DFT results

1. monoclinic Tm2Mo3Si4(001) slab [P21/c, monoclinic], Mo termination above Tm: r2SCAN work function 3.6 eV
2. SnNbS2 [P63/mmc], (10-11) surface, ending in half a plane of S over S and Nb: r2SCAN work function 4.4 eV
3. rhombohedral Ho2Zn17(0001) slab [R-3m, rhombohedral], Zn termination above 3 Zn: r2SCAN work function 4.4 eV
4. Ca4ScZn5 [P4/mmm], (001) surface, ending in Zn over Ca and Zn: r2SCAN work function 3.8 eV
5. La4Pd3Si [Pmm2], (100) surface, ending in half a plane of La2Pd2 over La2PdSi: r2SCAN work function 2.7 eV
6. tetragonal Y5Mg4Al(100) slab [P4/mmm, tetragonal], 5 Y termination above Mg4Al: r2SCAN work function 3.1 eV
7. hexagonal ZrRuSi(0001) slab [P-62m, hexagonal], Ru3Si2 termination above Zr3Si: r2SCAN work function 4.9 eV
8. hexagonal SrAg5(0001) slab [P6/mmm, hexagonal], SrAg2 termination above 3 Ag: r2SCAN work function 3.6 eV